PBEsol run on In3Ga2AlAs6 (P-4m2), +1.2% uniaxial strain along [100] (remark: doubtful: the gap is so narrow that the bands may be crossed or inverted) finished: calculated E_gap = 0.03 eV